First-principles data

compound & space group & case & theory & quadrupole coupling eQVzz/h of ²⁵Mg [MHz] & net spin on the atom (in its Voronoi cell) [electrons] \\
\hline
MgO & Fm-3m & mercury-for-magnesium substitution, charge -1, spin 1/2, about Oh symmetry, nucleus: Mg with 6 O at 2.10 to 2.13 Å, 2.97 Å from the atom with the most spin, mean of 12 alike & PBEsol on HSE06 geometries & 2.55 & 0.005 \\